Simulation summary

r2SCAN meta-GGA predicts that HfTa2Hg [P4/nmm] has a modulus of elasticity in shear of 31 GPa and an elastic modulus of 87 GPa.
r2SCAN meta-GGA predicts that Ag8CdAl6TcF32 [P-1, No. 2] has a ρ_calc of 5.15 g/cm3, an energy above the convex hull of competing phases of 49 meV atom⁻¹ and an atomisation energy per atom of 4.37 eV per atom.